Computed values

[PBE] Be₃HgS₄ (P-43m) (remark: doubtful: it includes the strain energy of another functional's geometry): energy of mixing from HgS and BeS in the F-43m structure = 90.2 meV/atom